{"formula": "ZrSn2F8", "sg": "C2/m", "xc": "r²SCAN+rVV10", "occupation n_2p per F atom": 5.6, "VBM-referenced center of mass of the occupied F 2p partial DOS [eV]": -3.89}
{"formula": "RuIr5Ga6", "sg": "Immm", "xc": "r²SCAN", "main component Vzz of the EFG tensor at Ru [×10²¹ V/m²]": -1.27, "ηQ(Ru)": 0.75, "magnitude of the Ru quadrupole coupling constant [MHz]": 14.1, "highest Ru NQR frequency [MHz]": 3.90}